DFT results

DFT-r2SCAN gives Sb-121 Moessbauer spectrometry of Ba2CoSbO6 in C2/m, monoclinic an isomer shift against InSb (Sb) of 7.54 mm/s, a quadrupole coupling (Sb) of -2.20 mm/s, a field gradient Vzz (Sb) of 5.01 ×10²¹ V/m² and a field gradient's asymmetry (Sb) of 0.18.